DFT results

Formula & Symmetry & System & Theory & Remark & Result \\
\hline
the reaction SiH2F* → SiH2* + F* on Co/Si-terminated CoSi2(110) & - & - & r²SCAN+rVV10//rev-vdW-DF2 & the same calculation in rev-vdW-DF2 missed its lab check & E$_{TS}$ − E$_{IS}$, with the adsorbed reactant as initial state 0.90 eV \\
the gas-phase oxidative addition RhCl(CO)2 + HBr → RhHBrCl(CO)2 & - & - & PBE0-D3(BJ)//ωB97X-D3(BJ) & the same calculation in ωB97M-V missed its lab check on activation energies & ΔH‡ (298 K, singlet path, vs. separated reactants) -39.7 kJ/mol \\
a-In–Ga–Zn–O with cation ratio In:Ga:Zn = 1:1:4 & - & Zn atom (bonded to 4 O at 1.95 to 2.05 Å) (the 3rd highest in coupling of 3 such), defect-free, melt-quenched sample 5 & r²SCAN & such values missed their lab check; a learned potential made the glass & ⁶⁷Zn NMR quadrupolar coupling parameter C_Q -15.8 MHz; electric field gradient asymmetry parameter 0.81 \\
HfZrO4 & Pc & F on O's site, on the O site with 1 Hf + 2 Zr neighbours at a mean 2.11 Å, net spin 1 μB at charge 0 and 0 μB at charge -1 & HSE & a lower electronic state was found; such values missed their lab check & ΔE$_{rel}$ at q = 0, initial geometry q = -1 1.29 eV; Huang–Rhys factor S for relaxation in charge state 0 from the geometry of charge state -1 46; ħΩ (charge 0, 0/-1 configuration coordinate) 23 meV; ΔE$_{rel}$ at q = -1, initial geometry q = 0 0.76 eV; Huang–Rhys factor S for relaxation in charge state -1 from the geometry of charge state 0 23; ħΩ (charge -1, 0/-1 configuration coordinate) 25 meV \\